Simulation summary

| Compound | Symmetry | System | Method | Remark | Result |
|---|---|---|---|---|---|
| cubic titanium(III) nitride (TiN) | Fm-3m | open step edge running parallel to [11-2] on N-terminated (111) terraces, one-layer unreconstructed step of the (243) vicinal (terraces 8.9 Å), PBEsol second-ranked edge termination at midway chemical potentials, lowest-coordinated N has 2 neighbours, stoichiometric, for the 4-fold N atom, 2.53 Å neighbour cutoff | PBEsol | - | atomic shift from the bulk-truncated position perpendicular to the vicinal plane (positive toward the vacuum) -0.19 Å; average bond length change relative to bulk -4.9 % |
| monoclinic hafnium(IV) oxide | - | Si–Si defect pair (Si_Hf–Si_Hf), minimum-energy configuration at every charge state | HSE06 | it may have changed its form; not checked against measurements | change in defect formation energy at -2% biaxial strain in the (001) plane for charge state 0 -737 meV |
| amorphous In-Zn oxide (In:Zn = 1:2) | - | In atom (neighbours O at 2.03, 2.06, 2.10, 2.17 and 2.36 Å; nearest metal Zn at 3.00 Å; 1.95 Å from the defect) at an O vacancy (charge +2; the missing O was bonded to 2 In and 2 Zn; nearest metals Zn at 1.9 Å, In at 1.9 Å, Zn at 2.0 Å, In at 2.5 Å and Zn at 3.0 Å) | r2SCAN | such values missed their lab check, which had only other elements; a learned potential made the glass | indium-115 quadrupolar coupling C_Q 256 MHz; EFG asymmetry parameter η 0.82 |
| AlCl3* → AlCl2* + Cl* on F-precovered Al/Rh-terminated RhAl(110) (11.9 F/nm²) | - | A = 1.01 nm² | rev-vdW-DF2 | the surface itself rearranges; counts from the reactant's rearranged layer; may include a further rebuilding of the surface | aluminum-chlorine distance in the activated complex (bond being broken) 2.78 Å; magnitude of the TS imaginary frequency with the slab atoms held fixed 42 cm-1; Bader charge on the adsorbate in the transition state (net) 0.32 e; zero-point energy correction to the forward activation energy -0.01 eV |
| amorphous Si3N4 functionalized with NH2 (4.3/nm²) and NH (4.3/nm²) | - | etch step (*N)SiF3 + H2O(g) → *NH + SiF3(OH)(g) (H2O breaking the last Si-N back bond; once the site has reacted with 2 HF), initial d(Si-F) = 1.57, 1.58, 1.59 Å and d(Si-N) = 1.68 Å at the reacting Si, 1.68 Å bond broken, cell area 1.16 nm² | r²SCAN+rVV10 | its edge-sharing tetrahedra may be unusually reactive; one patch of a glass that a learned potential made; one site of one small amorphous model; the reference surface relaxed to a lower form; the surface is metastable, as it has a lower form | highest occupied eigenvalue of the reacted slab, referenced to the vacuum level, with no gas-phase products present -4.79 eV; lowest unoccupied energy level of the slab relative to vacuum after the reaction step and removal of any gaseous product -0.76 eV; Δμ per cell along the outward normal (final minus initial surface, any gaseous product removed) 0.20 e Å |
| m-zirconium(IV) oxide | - | W replacing Zr (W_Zr), spin-3/2 center with charge -1 and roughly C1 symmetry | DD-PBE0 on HSE06 geometries | - | sum of O atomic spin populations 0.63 electrons; sum of W atomic spin populations 2.21 electrons; sum of Zr atomic spin populations 0.17 electrons |
| diamond cubic elemental silicon | Fd-3m | Ge–C defect pair (Ge_Si–C_i), total magnetic moment 1 μB for q = +1 and 0 μB for q = 0 | DD-r²SCAN + one-dimensional multiphonon theory with HSE06 coupling | other routes probably dominate; such values missed their lab check badly, and real capture can be far faster | electron-capture cross section of the +1 charge state at 300 K, direct multiphonon process 6.7e-24 cm² |
| non-crystalline In–Ga–Zn oxide with [In]:[Ga]:[Zn] = 2:1:3 | - | In atom (bonded to 5 O at 2.07 to 2.25 Å), defect-free quenched configuration #5 | r²SCAN with semicore states | such values missed their lab check, which had only other elements; a learned potential made the glass | indium-115 quadrupolar coupling C_Q 252 MHz |
| a single Nb adatom on bare cubic TaN(100), distorted | - | unreacted with the surface | PBEsol | the same calculation in r2SCAN+rVV10 missed its lab check; rests on an intact structure that is metastable against reacting with the surface; the program warned about an electronic state; a soft, vacancy-free slab, unlike the real crystal | binding energy relative to the free atom (positive = bound) 4.98 eV |
| hexagonal tantalum disilicide (TaSi2) | P6222 | unsupported nanowire of diameter 0.59 nm with its axis along [2-1-10], made, 9 atoms/cell, cell formula Ta3Si6, 300 K, I ∥ wire axis | RPBE on rescaled r²SCAN geometries | not checked against measurements; partly reconstructed from the ideal cut | ballistic Landauer conductance 1.02 G₀; G_ballistic/A 0.285 ×10¹⁵ S/m²; bulk-normalized ballistic conductance per area 0.770; (σ/τ)/(σ/τ)_bulk at equal constant τ 1.03 |
| bare AlN(10-10) | - | Si atom (bonded to 2 H and 2 I, and to N of the surface) of intact adsorbed SiH2I2, coverage 1.08 per nm² | HSE06 ΔSCF on r²SCAN+rVV10 geometries | its lab check passed, but had no case like this; at best metastable, as a reacted form is lower | Si 2p3/2 core ionization energy (relative to the vacuum level of the surface with no adsorbate, calibrated using one experimental peak) 106.93 eV |
| hexagonal niobium disilicide (NbSi2) | P6222 | C diffusing interstitially, fastest diffusion direction, in the (001) plane, p(CH4) = p(H2) = 1 bar, assuming a dilute solution and no compound formation | r²SCAN+rVV10 + harmonic transition-state theory on rescaled r²SCAN geometries and vibrations | not checked against measurements | common logarithm of the permeability coefficient in atoms per metre per second at 100 °C -36.0; common logarithm of the permeability coefficient in atoms per metre per second at 400 °C -7.6; common logarithm of the permeability coefficient in atoms per metre per second at 800 °C 5.8 |
| ScBr3 + SiF4 → ScBr2F + SiBrF3 (gas-phase ligand exchange) | - | - | PW6B95-D3(BJ)//ωB97X-D3(BJ) | not checked against measurements | molar reaction enthalpy ΔrH at T = 298 K 47.1 kJ mol⁻¹ |
| sapphire (aluminum(III) oxide) | - | Pt replacing Al (Pt_Al), total magnetic moment 2 μB for q = -1 and 1 μB for q = -2 | HSE06 | one charge is never the lowest (negative U); such barriers missed their lab check, and real ones can be far lower | electron capture barrier from Marcus theory (initial charge state -1) 0.00 eV; activation barrier for capture of a hole at charge -2, Marcus model 1.91 eV |
| aqueous equilibrium [Hg(SO4)(H2O)5] + SO4²⁻ ⇌ [Hg(SO4)2(H2O)4]²⁻ + H2O | - | ligand, in any protonation state: sulfate | LC-ωPBE-D3(BJ)/SMD//B3LYP-D4 with no outer waters | the same calculation in ωB97M-V/SMD missed its lab check; the method's mean absolute error on like measurements is 10.4 log units | log10 K_assoc at T = 25 °C 7.2 |
| Ge (Fd-3m) with Mn on 1.56% of the Ge sites (6.8×10²⁰ cm⁻³) | - | periodic array of neutral dopants, at the undoped r2SCAN lattice, no spin-orbit coupling, conduction band edge taken at L | LAK on r²SCAN geometries | not checked against measurements; its carriers are neither clearly free nor bound | total magnetization per dopant atom 3.02 μB; magnetic moment of the manganese atom 3.77 μB; magnetic moment on the nearest neighbors of Mn -0.46 μB |
| the reaction SiH3CH3* → CH3* + SiH3* on Si-terminated PtSi(011) (axes b < a < c) precovered with 15.8 Si per nm² | - | 1.58 nm² cell | harmonic transition-state theory on RPBE//rev-vdW-DF2 | the search may have missed a lower arrangement of the layer | log10 of the probability of reaction per surface impingement from the gas at 300 °C -21.8 |
| C dangling bond back-bonded to three Si atoms near the interface of SiO2 on the polar (0001) and (000-1) faces of 4H-SiC | - | 0.8 Å into the 4H-SiC from interface 2, the C face, (000-1), of 4H-SiC against SiO2, total charge -1, reaction: C-H → bare C + H in a nearby bond | HISS | one path at one site in one model; the bonds that change differ from those named; the same calculation in HSE06 missed its lab check | ETS − EIS 3.21 eV; reverse barrier 2.52 eV; energy of reaction (final minus initial state) 0.69 eV |
| amorphous Al2O3 film on amorphous In3GaZn2O8 | - | Ga atom (bonded to 3 O at 1.89 to 1.92 Å and 1 In at 2.71 Å; 1.8 Å from the defect's centre; 1.2 Å into the amorphous In3GaZn2O8 from the interface) at an O vacancy (charge 0; 1.1 Å into the amorphous In3GaZn2O8 from the interface) in a stack | PBEsol ΔSCF on HSE06 geometries | atoms' shifts narrowly missed their lab check; one small model of the interface; includes a wider rearrangement of the stack; atoms move off their sites | change in the same atom's Ga 2p binding energy on introducing the defect -0.48 eV; initial-state component of the Ga 2p CLS vs. the same atom in the defect-free cell 0.18 eV; core-hole screening contribution to the Ga 2p shift with respect to the same atom in the absence of the defect -0.66 eV |
| amorphous In-Zn oxide (In:Zn = 5:1) | - | In atom (with a share of the trapped electrons; neighbours O at 2.11, 2.17, 2.24, 2.26 and 2.34 Å; nearest metal In at 2.91 Å; 2.42 Å from the defect) at an O vacancy holding one H (charge -1; as H on metal; the missing O was bonded to 4 In; nearest metals In at 2.0 Å, In at 2.2 Å, In at 2.3 Å, In at 2.4 Å and Zn at 3.3 Å) | LAK ΔSCF on r²SCAN geometries | not checked against measurements; a learned potential made the glass; it may ionize in a larger cell; metals trap two of the electrons, and in HSE06 such forms are almost never as stable as charge +1; without the cell's charged background, about 0.2 eV higher per unit of positive charge | indium 3d core-level binding energy minus its mean value in the film without defects -0.50 eV |
| initially bare Si0.5Ge0.5(100), with buckled dimers (p(2×2)), after adsorbing 8.2 Br per nm² | - | 1.23 nm² cell | HSE06//r²SCAN+rVV10 | a rebuilt layer, which a real surface needn't reach; one random arrangement of the alloy; r2SCAN+rVV10 missed its lab check on level shifts | ΔV_vac relative to the unmodified surface, referenced to the bulk-like potential in the slab interior 0.36 eV |
| perovskite BaZrO3 with 1 La_Ba and 1 Li_Ba substitutions in 8 formula units | - | lowest-energy ordering sampled, stress-free Pm structure, pseudocubic axes labeled so that a ≤ b ≤ c | PBEsol on r²SCAN+rVV10 geometries | not checked against measurements | mean Z*aa(O) -2.93 e; mean Born effective charge Z*bb of O -2.91 e; mean cc component of the Born effective charge tensor of O -2.85 e |
| bare RuAl(110) | - | surface Al atom (bonded to 6 Ru and 3 Al, and to C of the adsorbate; 0.1 Å below the adsorbate-free surface's top heavy atom) beside intact adsorbed phenol, coverage 1.00 per nm² | r²SCAN ΔSCF on r²SCAN+rVV10 geometries | its lab check passed, but had no case like this; its calibration, in a metal, may not carry over | Al 2p3/2 core-level binding energy relative to EF (calibrated against one experimental peak) 72.10 eV |
| interstitial Cl in a non-crystalline In-Ga-Zn mixed oxide (In:Ga:Zn = 1:1:4 by moles of metal) | - | site average | HSE06 (relaxed in HSE06) | a learned potential made the glass; not checked against measurements; a lower hop is often missed; one hop doesn't show how mobile it is | minimum Cl jump barrier, charge state -1 1.54 eV |
| gas-phase dissociative ionization e⁻ + SiF2(OtBu) → SiF(OtBu)⁺ + F + 2 e⁻ | - | - | CCSD(T)//ωB97X-D3(BJ) | not checked against measurements | thermochemical threshold at 0 K 13.64 eV |
| heavily phosphorus-doped SnO2 (P42/mnm) with 2.08% tin-site substitution (5.7×10²⁰ cm⁻³) | - | neutral dopants in a periodic supercell, undoped r2SCAN lattice parameters, without SOC | r2SCAN | not checked against measurements | ratio of doped to pristine band group velocity at the Fermi level, with supercell folding corrected for 1.01; unfolded spectral weight at the Fermi wave vector kF 97 %; P band character at EF 1.5 %; pre-doping band weight on the replaced atom at EF 1.1 % |
| N_O defect near the interface between amorphous SiO2 and the amorphous InGaZnO4 beneath it | - | 1.3 Å deep in the a-InGaZnO4 layer measured from interface 1, bonded to 1 Ga and 2 In | HSE06 | one site in one model | total spin moment in charge state 0 1 μB; closest-neighbor bond length of the N atom, to Ga, charge state 0 1.905 Å; partial charge of the nitrogen atom from intrinsic atomic orbitals, charge state 0 -0.67 e; largest Hirshfeld-projected spin on any one atom, an N atom, charge state 0 0.82 μB |
| splitting of HCOOH* into HCO* and OH* on the (110) face of molybdenum with preadsorbed oxygen at 10.7 × 10¹⁴ cm⁻² | - | A = 1.12 nm² | RPBE//rev-vdW-DF2 | the layer has a lower arrangement that the search missed; the barrier may be far too high, as the path may not begin at the reactant's lowest pose; counts from the reactant's rearranged layer; the top may be too high, as its layer is in a higher form than the reactant's; any barrier to entering the layer is left out | apparent activation energy relative to the gas-phase reactant 0.54 eV |
| alpha-quartz silicon(IV) oxide | - | Ga–Zr defect pair (Ga_Si–Zr_Si), spin-polarized, total moment 2 μB at charge state +1 and 1 μB at charge state 0, not the lowest-energy structure but a metastable one at charge state +1 | r2SCAN | the same atoms are lower as another defect; one charge would lose its carrier to a band; depends on the cell's size; from an extrapolated curve; such barriers missed their lab check, and real ones can be far lower | activation barrier for capture of a hole at charge 0, Marcus model 0.23 eV |
| C-type lanthanum sesquioxide | - | Zr replacing La (Zr_La), Wyckoff site 8a, coordination number 6 with O ligands, mean distance 2.45 Å, each chemical potential equal to the energy per atom of the pure element | HSE06 | a lower state may be missing; a hybrid suits this metal reservoir poorly; not checked against measurements | formation energy for EF in the middle of the band gap -0.63 eV; thermodynamically stable charge state at EF = E_VBM + Eg/2 1 e; formation energy at the VBM for charge state +1 -3.10 eV |
| diffusion of the interstitial C along the Σ5 (210)[001] symmetric tilt grain boundary in fluorite NiSi2 | - | - | r2SCAN | not checked against measurements | migration barrier Em, [001] direction 2.32 eV; migration barrier Em, [1-20] direction 2.32 eV; migration barrier along the easiest direction, referenced to bulk 1.76 eV; migration barrier in the easiest direction minus the bulk's, plus the segregation energy -1.13 eV |
| Ge_Ga substituent at a Ga dangling-bond site with three N back-bonds near the SiO2/polar-Al0.25Ga0.75N interfaces | - | site in Al0.25Ga0.75N, distance to interface 1 = 0.6 Å, Al0.25Ga0.75N(0001) metal face next to SiO2 | TASK | one site in one model; includes a wider rearrangement of the stack; the same calculation in HSE06 missed its lab check | energy of the +2/+1 transition level relative to the valence-band edge of Al0.25Ga0.75N 0.83 eV; energy of the +1/0 transition level relative to the valence-band edge of Al0.25Ga0.75N 1.33 eV |